Relaxed structures from a DFT study of interstitial H near the interface of Al2O3 on As-terminated GaAs(001)

They can include metastable forms and reference structures, such as a clean host or a free molecule. Learned potentials proposed many of the starting structures, and made any amorphous part.

A periodic cell (Al56As56Ga48H5O78, charge +1), relaxed in HSE06:
243
Lattice="11.3358 0 0 0 11.3358 0 -0.0883 -0.3394 31.3893" pbc="T T T"
As 9.608 3.468 0.043
As 1.124 6.543 0.285
As 7.511 7.307 0.315
As 0.842 0.376 0.393
As 4.229 4.141 0.465
H 0.07 5.473 0.518
H 5.361 5.142 0.606
As 10.316 10.018 0.559
As 4.833 10.148 0.736
As 6.557 0.538 0.92
Ga 8.572 5.284 1.398
Ga 11.123 2.522 1.641
Ga 0.017 8.062 1.832
Ga 2.657 5.43 1.855
Ga 5.881 8.182 1.893
Ga 2.717 10.976 1.898
Ga 5.479 2.532 1.969
Ga 8.59 10.93 2.099
As 7.098 3.991 3.074
As 9.814 6.677 3.134
As 1.319 3.839 3.15
As 4.234 6.816 3.163
As 4.053 1.118 3.338
As 9.926 1.169 3.321
As 1.41 9.475 3.287
As 7.131 9.545 3.459
Ga 8.423 2.582 4.643
Ga 5.64 5.34 4.562
Ga 11.267 5.304 4.572
Ga 2.689 2.558 4.737
Ga 2.851 8.122 4.713
Ga 8.536 8.052 4.745
Ga -0.012 10.98 4.67
Ga 5.605 11.03 4.706
As 4.215 3.955 6.035
As 1.379 6.685 6.033
As 1.354 1.063 6.119
As 7.043 1.125 6.06
As 9.871 3.939 6.067
As 7.024 6.697 6.085
As 4.21 9.593 6.105
As 9.922 9.553 6.083
Ga 5.614 2.528 7.475
Ga 11.259 2.489 7.502
Ga 2.795 5.325 7.501
Ga 8.454 5.316 7.516
Ga 0.002 8.13 7.478
Ga 5.637 8.162 7.499
Ga 2.795 11.001 7.538
Ga 8.467 10.995 7.468
As 4.228 1.103 8.903
As 9.861 1.067 8.914
As 1.371 3.894 8.9
As 7.033 3.904 8.914
As 9.889 6.748 8.889
As 4.207 6.758 8.906
As 1.383 9.546 8.909
As 7.058 9.582 8.896
Ga 2.798 2.494 10.335
Ga 8.443 2.486 10.338
Ga 11.283 5.316 10.313
Ga 5.635 5.351 10.321
Ga 8.475 8.155 10.318
Ga 5.656 11.025 10.318
Ga 11.283 10.951 10.314
Ga 2.796 8.156 10.351
As 1.378 1.032 11.697
As 4.221 3.946 11.724
As 9.826 3.947 11.732
As 1.372 6.706 11.737
As 7.074 6.737 11.748
As 4.224 9.613 11.71
As 7.072 1.067 11.777
As 9.856 9.561 11.756
Ga 11.238 2.449 13.028
Ga 5.676 2.568 13.127
Ga 11.247 8.083 13.132
Ga 5.672 8.22 13.092
Ga 2.792 5.314 13.187
Ga 2.82 11.007 13.166
Ga 8.479 10.978 13.238
Ga 8.434 5.328 13.266
As 1.348 3.766 14.45
As 4.247 1.19 14.505
As 4.282 6.813 14.512
As 1.367 9.49 14.477
As 9.942 1.092 14.56
As 7.024 9.538 14.632
As 7.026 3.884 14.706
As 9.895 6.728 14.686
Ga 11.215 5.032 15.919
Ga 2.818 8.171 15.928
Ga 0.095 10.969 15.92
Ga 5.651 11.13 15.92
Ga 2.784 2.495 16.007
Ga 5.479 5.31 16.033
Ga 8.529 2.426 16.106
Ga 8.528 8.225 16.138
As 1.918 6.056 17.009
As 9.53 10.179 17.145
As 3.678 10.204 17.151
As 1.846 0.6 17.407
As 3.686 4.351 17.442
As 10.13 3.579 17.52
As 7.048 6.68 17.503
As 7.029 1.017 17.563
H 5.932 2.102 17.745
H 1.444 6.312 18.423
Al 8.701 5.208 18.581
Al 10.036 9.845 19.402
Al 4.239 10.255 19.49
O 9.742 6.116 19.676
Al 6.398 7.391 19.718
O 10.901 8.336 19.939
O 5.067 8.725 20.002
O 5.303 0.281 20.085
O 8.19 4.343 20.147
O 8.411 10.134 20.117
O 2.238 7.489 20.23
O 2.574 10.301 20.169
Al 7.273 0.132 20.256
O 2.732 1.987 20.252
Al 1.484 0.567 20.382
O 5.484 3.242 20.415
O 5.131 6.254 20.446
Al 1.191 9.072 20.382
O 0.061 10.652 20.408
O 8.263 1.603 20.554
Al 4.446 1.79 20.558
O 0.266 1.959 20.594
O 0.365 4.631 20.61
Al 3.946 7.548 20.691
Al 7.254 3.069 20.799
O 2.85 4.677 20.8
Al 1.559 5.905 20.771
O 7.748 7.749 20.782
Al 1.539 3.263 20.919
Al 9.895 4.761 20.901
Al 9.595 7.425 20.897
Al 4.599 4.692 21.117
Al 9.991 1.664 21.269
Al 7.882 9.247 21.837
O 9.702 3.273 22.049
O 9.611 8.904 22.135
O 7.207 10.923 22.1
O 9.751 6.061 22.15
O 1.064 9.05 22.156
O 1.781 0.612 22.26
O 4.405 1.692 22.33
O 3.78 7.72 22.426
Al 10.939 10.126 22.356
O 10.153 0.41 22.487
O 1.348 6.365 22.493
O 7.016 2.912 22.577
O 4.856 4.522 22.837
O 1.488 3.435 22.867
Al 3.408 0.387 22.998
Al 2.086 7.915 22.988
O 4.134 10.234 22.984
O 6.694 8.527 23.16
Al 4.954 8.806 23.255
Al 5.452 2.615 23.414
Al 8.576 3.066 23.393
Al 1.348 1.79 23.533
Al 7.522 0.234 23.722
Al 1.33 5.049 23.667
Al 9.549 5.936 23.866
O 8.647 1.555 24.212
O 11.207 10.328 24.168
O 6.025 0.941 24.349
O 8.509 4.513 24.35
Al 10.053 0.41 24.494
O 2.74 1.132 24.474
O 8.766 7.382 24.452
O 8.663 10.425 24.544
O -0.02 1.793 24.589
Al 4.609 5.051 24.567
O 11.114 5.352 24.611
O 2.771 5.583 24.578
O 2.066 8.465 24.649
Al 6.751 7.666 24.804
O 4.957 3.318 24.924
O 4.94 8.235 24.927
O 6.292 5.931 25.018
Al 9.129 8.895 25.307
Al 0.787 9.508 25.362
Al 7.521 4.894 25.812
Al 3.491 8.999 25.772
O 4.254 10.594 25.943
Al 5.618 0.361 25.97
Al 2.858 0.522 26.141
O 7.593 8.52 26.248
O 10.738 8.756 26.268
Al 0 1.975 26.355
Al 10.838 5.089 26.416
Al 2.73 6.026 26.355
O 1.922 10.325 26.364
O 10.313 0.53 26.504
O 4.135 5.012 26.492
O 9.027 5.594 26.603
Al 4.753 3.371 26.688
O 4.461 1.514 26.818
O 1.713 1.819 26.83
O 6.983 0.057 26.916
O 6.575 3.817 26.92
O 1.125 5.618 26.946
O 3.168 7.677 26.938
O 10.673 3.458 26.961
Al 7.746 8.411 27.971
Al 11.133 8.711 28.077
Al 10.339 0.338 28.269
O 3.765 3.127 28.438
Al 8.86 5.636 28.379
O 7.469 6.748 28.486
Al 6.951 0.124 28.625
Al 1.709 2.34 28.554
O 9.433 8.627 28.605
Al 4.457 1.381 28.703
Al 6.824 3.566 28.687
O 10.56 5.484 28.733
O 1.038 7.628 28.663
Al 2.95 7.731 28.722
O 0.207 10.361 28.657
O 11.216 1.78 28.765
O 8.483 4.013 28.869
Al 1.042 5.744 28.864
O 5.15 -0.244 28.991
O 6.235 1.931 28.971
O 2.9 5.923 29.034
O 8.81 0.033 29.107
Al 10.578 3.547 29.097
O 2.677 0.926 29.153
O 1.117 3.893 29.161
O 7.135 9.542 29.207
O 5.67 4.887 29.297
O 4.843 7.801 29.268
O 2.938 9.441 29.361
Al 3.916 4.54 29.492
Al 1.748 10.757 29.572
Al 6.124 6.589 29.702
Al 4.746 9.547 29.728
Al 8.821 9.746 29.934
H 6.738 0.546 30.866

A periodic cell (Al56As56Ga48H5O78, charge +1), relaxed in HSE06:
243
Lattice="11.3358 0 0 0 11.3358 0 -0.0883 -0.3394 31.3893" pbc="T T T"
As 9.644 3.417 0.035
As 3.632 3.554 0.262
As 1.108 6.523 0.255
As 0.856 0.393 0.387
H 0.036 5.472 0.491
As 6.861 6.645 0.549
As 10.311 10.047 0.558
H 5.774 5.595 0.694
As 4.834 10.164 0.745
As 6.537 0.588 0.933
Ga 8.652 5.087 1.557
Ga 11.166 2.505 1.652
Ga 2.674 5.275 1.706
Ga 5.351 2.667 1.771
Ga 0.04 8.056 1.807
Ga 2.721 11.005 1.916
Ga 5.72 8.224 2.032
Ga 8.561 10.971 2.087
As 7.041 3.903 3.092
As 9.823 6.68 3.12
As 1.307 3.839 3.17
As 4.135 6.726 3.156
As 4.099 1.156 3.296
As 9.923 1.162 3.326
As 1.403 9.473 3.277
As 7.15 9.533 3.454
Ga 5.619 5.318 4.555
Ga 11.244 5.272 4.582
Ga 2.688 2.527 4.718
Ga 8.384 2.523 4.66
Ga 8.522 8.02 4.749
Ga 2.788 8.063 4.708
Ga 5.579 11.022 4.681
Ga 11.307 10.96 4.668
As 4.198 3.931 6.033
As 1.348 1.041 6.108
As 7.017 1.075 6.077
As 9.83 3.913 6.062
As 1.331 6.658 6.056
As 7.003 6.671 6.08
As 9.907 9.529 6.082
As 4.187 9.552 6.064
Ga 5.593 2.504 7.476
Ga 11.245 2.468 7.488
Ga 2.779 5.3 7.5
Ga 8.431 5.291 7.519
Ga 5.615 8.146 7.485
Ga 11.309 8.111 7.496
Ga 2.784 10.967 7.517
Ga 8.452 10.961 7.478
As 9.85 1.046 8.908
As 4.208 1.072 8.896
As 1.352 3.87 8.896
As 7.013 3.88 8.916
As 4.191 6.74 8.9
As 9.863 6.725 8.897
As 1.371 9.527 8.907
As 7.037 9.553 8.898
Ga 2.781 2.469 10.329
Ga 8.432 2.465 10.335
Ga 5.617 5.332 10.319
Ga 11.268 5.295 10.312
Ga 2.783 8.137 10.349
Ga 8.454 8.132 10.326
Ga 11.272 10.935 10.313
Ga 5.64 11.005 10.317
As 1.365 1.013 11.7
As 4.203 3.925 11.72
As 9.812 3.928 11.732
As 1.359 6.687 11.734
As 4.211 9.594 11.71
As 7.06 1.049 11.774
As 7.055 6.715 11.753
As 9.843 9.544 11.754
Ga 11.227 2.434 13.03
Ga 5.664 2.553 13.124
Ga 11.237 8.068 13.131
Ga 5.659 8.204 13.096
Ga 2.78 5.296 13.186
Ga 2.809 10.99 13.168
Ga 8.469 10.963 13.238
Ga 8.422 5.311 13.268
As 4.237 1.175 14.504
As 1.336 3.752 14.452
As 4.269 6.797 14.513
As 1.357 9.475 14.48
As 9.932 1.078 14.562
As 7.014 9.524 14.632
As 7.015 3.868 14.707
As 9.884 6.713 14.685
Ga 11.206 5.021 15.921
Ga 2.809 8.158 15.932
Ga 0.087 10.957 15.922
Ga 5.643 11.118 15.92
Ga 2.777 2.483 16.007
Ga 5.47 5.298 16.035
Ga 8.519 2.415 16.108
Ga 8.521 8.212 16.137
As 1.909 6.044 17.014
As 9.523 10.167 17.146
As 3.672 10.193 17.154
As 1.84 0.589 17.409
As 3.677 4.338 17.444
As 10.118 3.572 17.524
As 7.04 6.674 17.504
As 7.022 1.005 17.565
H 5.926 2.091 17.747
H 1.434 6.298 18.43
Al 8.698 5.21 18.584
Al 10.04 9.847 19.404
Al 4.244 10.258 19.492
O 9.741 6.121 19.677
Al 6.403 7.395 19.72
O 10.908 8.339 19.943
O 5.073 8.73 20.005
O 5.306 0.284 20.088
O 8.418 10.141 20.123
O 2.737 1.996 20.249
O 8.189 4.351 20.154
O 2.245 7.497 20.231
O 2.58 10.309 20.171
Al 7.276 0.135 20.262
Al 1.489 0.576 20.378
O 5.487 3.247 20.418
O 5.136 6.259 20.448
Al 1.198 9.079 20.383
O 0.066 10.658 20.407
O 8.263 1.61 20.553
Al 4.449 1.794 20.561
O 0.27 1.967 20.593
O 0.367 4.64 20.609
Al 3.952 7.552 20.694
Al 7.254 3.075 20.805
O 2.853 4.688 20.796
Al 1.561 5.914 20.771
O 7.753 7.756 20.785
Al 1.544 3.273 20.916
Al 9.896 4.768 20.903
Al 9.6 7.431 20.899
Al 4.601 4.698 21.12
Al 9.993 1.672 21.265
Al 7.89 9.253 21.842
O 9.705 3.279 22.048
O 9.619 8.909 22.139
O 7.213 10.927 22.107
O 9.752 6.067 22.154
O 1.072 9.059 22.157
O 1.791 0.621 22.254
O 4.412 1.693 22.333
O 3.788 7.722 22.43
Al 10.946 10.137 22.352
O 10.149 0.416 22.48
O 1.345 6.377 22.492
O 7.02 2.918 22.584
O 4.859 4.529 22.839
O 1.499 3.451 22.862
Al 3.414 0.385 22.997
Al 2.093 7.923 22.989
O 4.146 10.235 22.98
O 6.707 8.532 23.169
Al 4.965 8.808 23.258
Al 5.455 2.613 23.423
Al 8.583 3.071 23.395
Al 1.366 1.805 23.525
Al 7.532 0.235 23.73
Al 1.325 5.062 23.668
Al 9.55 5.947 23.87
O 8.654 1.561 24.215
O 11.23 10.359 24.157
O 6.037 0.944 24.359
O 8.518 4.518 24.355
Al 10.07 0.429 24.487
O 2.746 1.13 24.471
O 8.765 7.39 24.464
O -0.015 1.832 24.561
Al 4.608 5.055 24.567
O 11.112 5.373 24.625
O 2.766 5.599 24.572
O 2.08 8.488 24.648
O 8.677 10.43 24.557
Al 6.762 7.668 24.816
O 4.947 3.32 24.926
O 4.954 8.242 24.932
O 6.299 5.935 25.016
Al 9.13 8.9 25.324
Al 0.802 9.535 25.352
Al 7.518 4.89 25.808
Al 3.505 9.004 25.772
O 4.255 10.6 25.942
Al 5.624 0.36 25.979
Al 2.865 0.541 26.151
Al 0.026 2.022 26.323
Al 2.735 6.037 26.348
O 7.607 8.505 26.287
O 10.754 8.772 26.254
Al 10.835 5.122 26.439
O 1.917 10.348 26.377
O 10.349 0.565 26.471
O 4.148 5.036 26.47
O 9 5.612 26.621
Al 4.736 3.384 26.693
O 4.476 1.515 26.821
O 1.732 1.874 26.797
O 6.981 0.028 26.93
O 6.572 3.82 26.917
O 1.133 5.64 26.948
O 3.174 7.688 26.937
O 10.664 3.479 26.96
Al 7.776 8.447 28.016
Al 11.161 8.732 28.053
Al 10.383 0.39 28.224
O 3.743 3.141 28.398
Al 8.858 5.633 28.395
Al 1.774 2.381 28.536
Al 6.955 0.152 28.636
O 7.52 6.799 28.622
O 9.472 8.671 28.601
O 0.206 10.384 28.649
Al 4.456 1.388 28.716
Al 6.812 3.566 28.683
O 10.564 5.497 28.71
O 1.049 7.645 28.656
Al 2.952 7.734 28.718
O -0.071 1.805 28.752
O 8.46 4.028 28.897
Al 1.059 5.764 28.876
O 5.161 -0.244 29.004
O 6.235 1.932 28.969
O 8.847 0.127 29.052
O 2.681 0.896 29.065
Al 10.623 3.553 29.072
O 1.127 3.923 29.131
O 2.923 5.935 29.062
O 4.868 7.842 29.232
O 5.634 4.867 29.273
O 7.221 9.584 29.272
O 2.927 9.439 29.376
Al 1.75 10.773 29.549
Al 3.884 4.492 29.588
Al 6.055 6.565 29.633
Al 4.716 9.57 29.744
Al 8.93 9.879 29.873
H 6.828 0.411 30.867

A periodic cell (Al56As56Ga48H5O78, net moment 1 μB), relaxed in HSE06:
243
Lattice="11.3358 0 0 0 11.3358 0 -0.0883 -0.3394 31.3893" pbc="T T T"
As 9.616 3.473 0.029
As 3.606 3.427 0.205
As 1.042 6.508 0.22
As 7.663 7.396 0.222
As 0.879 0.406 0.375
H 11.277 5.49 0.474
As 10.344 10.045 0.544
As 4.874 10.207 0.716
As 6.583 0.618 0.91
Ga 8.609 5.319 1.381
Ga 11.154 2.527 1.615
Ga 2.599 5.187 1.58
Ga 5.383 2.7 1.744
H 5.39 5.597 1.697
Ga 0.046 8.089 1.795
Ga 6.007 8.281 1.78
Ga 2.762 11.032 1.889
Ga 8.595 10.962 2.074
As 4.514 6.482 2.641
As 7.118 3.963 2.994
As 9.854 6.7 3.118
As 1.3 3.849 3.161
As 1.48 9.462 3.244
As 4.137 1.18 3.277
As 9.97 1.16 3.3
As 7.161 9.572 3.456
Ga 5.696 5.31 4.508
Ga 8.438 2.565 4.574
Ga 11.271 5.313 4.572
Ga 2.901 8.048 4.647
Ga 0.035 10.96 4.628
Ga 2.723 2.552 4.684
Ga 8.557 8.059 4.717
Ga 5.604 11.057 4.672
As 7.058 1.136 6.031
As 9.855 3.938 6.037
As 4.223 3.979 5.998
As 1.381 6.696 6.025
As 7.023 6.711 6.049
As 1.38 1.067 6.083
As 4.216 9.589 6.057
As 9.945 9.562 6.059
Ga 5.624 2.547 7.436
Ga 8.482 11.007 7.435
Ga 11.269 2.494 7.457
Ga 2.803 5.337 7.475
Ga 8.45 5.322 7.484
Ga 0.007 8.14 7.465
Ga 5.641 8.182 7.463
Ga 2.811 11.004 7.502
As 4.241 1.115 8.876
As 9.876 1.076 8.889
As 1.378 3.898 8.873
As 7.036 3.914 8.897
As 4.219 6.77 8.884
As 9.887 6.752 8.871
As 1.397 9.557 8.891
As 7.071 9.591 8.87
Ga 2.806 2.501 10.308
Ga 8.454 2.494 10.312
Ga 11.289 5.32 10.287
Ga 5.64 5.361 10.302
Ga 2.806 8.165 10.33
Ga 8.479 8.163 10.298
Ga 5.667 11.036 10.29
Ga 11.294 10.962 10.293
As 1.387 1.042 11.682
As 4.225 3.954 11.71
As 9.834 3.953 11.718
As 1.378 6.713 11.719
As 7.079 6.747 11.736
As 4.235 9.623 11.693
As 9.863 9.569 11.74
As 7.082 1.076 11.759
Ga 11.245 2.455 13.018
Ga 5.682 2.575 13.111
Ga 11.254 8.091 13.118
Ga 5.679 8.23 13.081
Ga 2.827 11.015 13.15
Ga 2.796 5.322 13.173
Ga 8.486 10.986 13.225
Ga 8.441 5.337 13.251
As 1.35 3.777 14.442
As 4.253 1.197 14.494
As 4.289 6.823 14.502
As 1.374 9.5 14.467
As 9.948 1.097 14.555
As 7.03 9.548 14.628
As 7.032 3.893 14.695
As 9.897 6.738 14.678
Ga 11.217 5.044 15.913
Ga 2.825 8.182 15.918
Ga 0.103 10.977 15.918
Ga 5.654 11.14 15.917
Ga 2.788 2.502 15.997
Ga 5.485 5.319 16.027
Ga 8.53 2.434 16.1
Ga 8.531 8.234 16.139
As 1.923 6.069 17
As 3.683 10.212 17.156
As 9.546 10.18 17.155
As 1.853 0.61 17.405
As 3.688 4.361 17.434
As 10.129 3.593 17.516
As 7.049 6.684 17.514
As 7.029 1.028 17.562
H 5.933 2.114 17.736
H 1.462 6.334 18.415
Al 8.699 5.207 18.599
Al 10.025 9.841 19.421
Al 4.225 10.255 19.505
O 9.732 6.11 19.704
Al 6.383 7.388 19.732
O 10.886 8.331 19.958
O 5.047 8.72 20.012
O 5.294 0.281 20.097
O 8.395 10.13 20.123
O 8.182 4.335 20.158
O 2.219 7.478 20.248
O 2.558 10.298 20.18
Al 7.262 0.128 20.282
O 2.718 1.981 20.276
Al 1.471 0.563 20.423
O 5.471 3.24 20.429
Al 1.175 9.066 20.404
O 0.052 10.648 20.426
O 5.115 6.251 20.462
O 8.253 1.599 20.566
Al 4.434 1.787 20.583
O 0.252 1.955 20.616
O 0.351 4.625 20.634
Al 3.928 7.545 20.711
Al 7.242 3.064 20.816
O 2.836 4.672 20.822
Al 1.544 5.898 20.808
O 7.734 7.745 20.796
Al 9.881 4.758 20.932
Al 9.582 7.42 20.926
Al 1.525 3.257 20.954
Al 4.586 4.688 21.141
Al 9.978 1.659 21.293
Al 7.864 9.242 21.856
O 9.686 3.266 22.07
O 9.596 8.903 22.146
O 7.199 10.921 22.114
O 9.735 6.054 22.181
O 1.05 9.044 22.177
O 1.769 0.615 22.292
O 4.392 1.697 22.353
O 3.759 7.72 22.444
Al 10.925 10.12 22.386
O 10.14 0.402 22.503
O 1.322 6.362 22.522
O 7.004 2.904 22.591
O 1.469 3.435 22.899
O 4.845 4.518 22.856
Al 3.4 0.39 23.031
Al 2.068 7.909 23.022
O 4.131 10.241 22.957
O 6.673 8.528 23.164
Al 4.933 8.812 23.271
Al 5.444 2.61 23.443
Al 8.56 3.061 23.417
Al 1.337 1.79 23.578
Al 7.508 0.227 23.744
Al 1.305 5.051 23.712
Al 9.534 5.928 23.907
O 8.633 1.547 24.229
O 11.194 10.322 24.191
O 6.01 0.934 24.362
O 8.482 4.507 24.365
Al 10.039 0.404 24.53
O 2.735 1.131 24.503
O 8.753 7.391 24.453
O -0.042 1.788 24.617
Al 4.604 5.054 24.589
O 2.76 5.596 24.585
O 8.652 10.417 24.552
O 11.095 5.357 24.657
O 2.055 8.478 24.676
Al 6.739 7.67 24.81
O 4.925 8.245 24.938
O 4.973 3.324 24.952
O 6.284 5.94 25.012
Al 9.119 8.891 25.325
Al 0.776 9.517 25.399
Al 7.492 4.899 25.832
Al 3.481 9.006 25.806
Al 5.606 0.369 25.996
O 4.247 10.597 25.954
Al 2.855 0.545 26.191
O 7.573 8.529 26.245
O 10.726 8.747 26.287
Al -0.03 1.971 26.395
Al 2.737 6.031 26.369
O 1.914 10.341 26.389
O 10.293 0.506 26.511
O 4.155 5.043 26.472
Al 10.824 5.112 26.496
O 8.991 5.612 26.593
Al 4.738 3.391 26.725
O 4.456 1.518 26.829
O 1.694 1.862 26.82
O 6.984 0.063 26.924
O 10.614 3.455 26.973
O 6.555 3.851 26.968
O 1.147 5.602 26.956
O 3.172 7.679 26.963
Al 7.708 8.401 27.966
Al 11.111 8.677 28.105
Al 10.318 0.296 28.282
O 3.796 3.167 28.402
Al 8.828 5.66 28.369
O 7.406 6.731 28.441
Al 6.942 0.135 28.636
Al 1.693 2.337 28.565
O 10.551 5.512 28.623
O 9.399 8.588 28.608
Al 4.449 1.411 28.742
O 11.191 1.757 28.73
Al 6.809 3.582 28.738
O 1.043 7.617 28.671
O 0.194 10.33 28.663
Al 2.964 7.705 28.756
O 8.478 4.035 28.88
Al 1.051 5.733 28.887
O 5.144 -0.227 28.991
O 2.66 0.885 29.041
O 6.247 1.935 28.982
Al 10.538 3.535 29.047
O 8.793 -0.021 29.119
O 1.061 3.886 29.13
O 2.912 5.896 29.08
O 7.086 9.52 29.201
O 4.839 7.788 29.297
O 5.671 4.872 29.432
O 2.951 9.427 29.369
Al 1.757 10.74 29.543
Al 3.909 4.485 29.626
Al 6.124 6.588 29.727
Al 4.772 9.551 29.72
Al 8.774 9.68 29.969
H 6.87 0.462 30.846

A periodic cell (Al56As56Ga48H5O78, charge -1), relaxed in HSE06:
243
Lattice="11.3358 0 0 0 11.3358 0 -0.0883 -0.3394 31.3893" pbc="T T T"
As 9.637 3.464 0.009
As 3.57 3.527 0.195
As 1.066 6.542 0.224
As 7.564 7.332 0.289
As 0.872 0.393 0.376
H 0.008 5.486 0.491
As 10.308 10.059 0.561
As 4.907 10.156 0.727
As 6.536 0.68 0.817
Ga 8.615 5.295 1.37
Ga 11.169 2.528 1.611
Ga 2.675 5.279 1.641
Ga 0.016 8.1 1.769
Ga 2.787 10.974 1.847
Ga 5.904 8.188 1.866
Ga 8.484 11.002 2.023
Ga 5.042 3.106 2.105
As 7.167 3.988 2.987
As 4.237 6.758 3.01
As 1.327 3.841 3.137
H 4.184 4.021 3.13
As 9.865 6.685 3.107
As 1.444 9.478 3.228
As 4.166 1.078 3.26
As 9.938 1.145 3.266
As 7.176 9.521 3.44
Ga 5.665 5.316 4.437
Ga 11.288 5.286 4.544
Ga 2.772 2.517 4.639
Ga 8.453 2.573 4.565
Ga 2.888 8.08 4.595
Ga 0.014 10.974 4.605
Ga 8.565 8.031 4.714
Ga 5.64 10.996 4.655
As 7.069 1.119 6.014
As 4.255 3.947 5.988
As 9.875 3.929 6.039
As 1.418 6.681 5.989
As 7.032 6.68 6.044
As 9.956 9.547 6.045
As 4.228 9.553 6.046
As 1.388 1.06 6.061
Ga 5.638 2.524 7.424
Ga 11.289 2.477 7.442
Ga 2.834 5.31 7.443
Ga 0.038 8.124 7.428
Ga 5.665 8.151 7.448
Ga 8.495 10.995 7.414
Ga 8.461 5.312 7.472
Ga 2.813 10.979 7.465
As 4.248 1.084 8.856
As 9.89 1.062 8.881
As 1.395 3.888 8.859
As 7.054 3.893 8.891
As 4.234 6.749 8.876
As 9.915 6.741 8.851
As 1.41 9.54 8.881
As 7.082 9.581 8.859
Ga 2.82 2.482 10.284
Ga 8.47 2.479 10.301
Ga -0.029 5.308 10.271
Ga 5.655 5.342 10.288
Ga 2.822 8.147 10.314
Ga 8.501 8.152 10.273
Ga -0.029 10.947 10.277
Ga 5.677 11.019 10.276
As 1.399 1.029 11.671
As 4.237 3.935 11.7
As 9.85 3.942 11.71
As 1.391 6.701 11.713
As 7.098 6.735 11.721
As 4.248 9.607 11.687
As 9.876 9.557 11.733
As 7.093 1.062 11.753
Ga 11.259 2.442 13.008
Ga 5.695 2.562 13.103
Ga 11.266 8.08 13.109
Ga 5.698 8.216 13.068
Ga 2.84 11.003 13.137
Ga 2.809 5.306 13.16
Ga 8.456 5.327 13.238
Ga 8.498 10.974 13.214
As 1.361 3.767 14.44
As 4.265 1.185 14.49
As 4.304 6.811 14.493
As 1.385 9.492 14.463
As 9.958 1.088 14.551
As 7.04 9.537 14.624
As 7.044 3.885 14.69
As 9.908 6.729 14.675
Ga 11.227 5.035 15.91
Ga 2.839 8.171 15.908
Ga 0.114 10.969 15.913
Ga 5.665 11.13 15.915
Ga 2.799 2.491 15.99
Ga 5.496 5.31 16.021
Ga 8.541 2.428 16.095
Ga 8.54 8.226 16.134
As 1.937 6.06 16.997
As 3.692 10.203 17.158
As 9.559 10.169 17.156
As 1.864 0.604 17.404
As 3.7 4.35 17.432
As 10.133 3.591 17.518
As 7.053 6.682 17.517
As 7.041 1.019 17.562
H 5.946 2.106 17.738
H 1.482 6.331 18.413
Al 8.703 5.207 18.604
Al 10.029 9.842 19.425
Al 4.228 10.258 19.509
O 9.734 6.112 19.711
Al 6.385 7.389 19.735
O 10.888 8.332 19.964
O 5.049 8.722 20.015
O 5.298 0.285 20.1
O 8.399 10.133 20.127
O 8.185 4.337 20.165
O 2.561 10.3 20.185
Al 7.267 0.131 20.287
O 2.721 1.983 20.284
O 2.221 7.479 20.253
Al 1.474 0.566 20.432
O 5.475 3.243 20.435
Al 1.176 9.069 20.41
O 0.057 10.651 20.425
O 5.115 6.254 20.466
O 8.255 1.603 20.571
Al 4.437 1.79 20.59
O 0.255 1.959 20.621
O 0.353 4.628 20.643
Al 3.93 7.549 20.717
Al 7.245 3.067 20.826
O 2.838 4.673 20.829
Al 1.547 5.9 20.82
O 7.736 7.748 20.8
Al 9.883 4.761 20.942
Al 9.584 7.422 20.933
Al 1.527 3.26 20.968
Al 4.589 4.692 21.15
Al 9.981 1.662 21.301
Al 7.865 9.243 21.866
O 9.687 3.27 22.076
O 9.598 8.906 22.15
O 7.206 10.926 22.121
O 9.732 6.058 22.189
O 1.05 9.046 22.181
O 1.77 0.622 22.299
O 4.399 1.699 22.358
O 3.758 7.724 22.448
Al 10.925 10.124 22.398
O 10.143 0.404 22.505
O 1.323 6.364 22.531
O 7.007 2.904 22.6
O 1.469 3.441 22.909
O 4.848 4.527 22.862
O 4.141 10.248 22.936
Al 3.403 0.393 23.035
Al 2.067 7.911 23.031
O 6.673 8.532 23.166
Al 4.933 8.819 23.275
Al 8.564 3.064 23.428
Al 5.449 2.603 23.457
Al 1.341 1.796 23.594
Al 1.301 5.058 23.731
Al 7.518 0.229 23.753
Al 9.529 5.934 23.919
O 8.641 1.55 24.235
O 11.201 10.331 24.197
O 6.021 0.939 24.373
O 8.474 4.513 24.366
O 2.745 1.135 24.504
O 8.749 7.401 24.455
Al 10.049 0.411 24.558
O -0.034 1.796 24.635
Al 4.598 5.056 24.597
O 2.759 5.605 24.595
O 8.656 10.419 24.562
O 11.088 5.369 24.664
O 2.055 8.491 24.677
Al 6.736 7.674 24.82
O 4.925 8.254 24.94
O 4.955 3.322 24.953
O 6.279 5.943 25.016
Al 9.115 8.893 25.342
Al 0.776 9.524 25.411
Al 7.484 4.898 25.84
Al 3.479 9.019 25.812
O 4.256 10.607 25.943
Al 5.617 0.375 26.016
Al 2.866 0.556 26.197
O 7.57 8.528 26.255
O 10.723 8.755 26.293
Al -0.021 1.978 26.429
Al 2.738 6.035 26.393
O 1.926 10.35 26.386
O 10.302 0.502 26.503
O 4.157 5.043 26.475
Al 10.815 5.129 26.517
O 8.973 5.624 26.593
Al 4.73 3.388 26.731
O 4.46 1.521 26.84
O 1.715 1.881 26.812
O 6.986 0.076 26.951
O 10.598 3.467 26.961
O 6.549 3.838 26.962
O 1.141 5.615 26.951
O 3.171 7.69 26.959
Al 7.71 8.405 27.981
Al 11.103 8.686 28.12
Al 10.326 0.299 28.277
O 3.752 3.165 28.399
Al 8.818 5.663 28.374
O 7.408 6.74 28.467
Al 1.746 2.374 28.559
O 10.545 5.529 28.599
O 9.395 8.604 28.621
Al 6.932 0.144 28.673
O 11.21 1.766 28.679
Al 6.8 3.583 28.742
O 1.04 7.629 28.665
O 0.2 10.338 28.654
Al 4.447 1.408 28.765
Al 2.962 7.719 28.753
O 8.465 4.041 28.876
Al 1.042 5.752 28.899
O 5.132 -0.232 28.995
O 2.662 0.892 29.05
O 6.228 1.943 28.993
Al 10.548 3.531 29.047
O 2.905 5.908 29.04
O 8.802 -0.002 29.102
O 1.053 3.903 29.111
O 7.087 9.523 29.197
O 4.832 7.79 29.283
O 5.653 4.874 29.389
O 2.944 9.435 29.365
Al 3.894 4.503 29.618
Al 1.753 10.75 29.555
Al 6.105 6.582 29.736
Al 4.764 9.548 29.74
Al 8.759 9.724 29.979
H 7.077 -0.001 30.841
